First-principles data

At the DFT (PBEsol) level, Sr₂CaMgC₄O₁₂ (space group Pm) (remark: doubtful: it includes the strain energy of another functional's geometry) shows an energy of mixing from SrCaC2O6 and SrMgC2O6 in the Pmc21 structure of -6.640 meV/atom.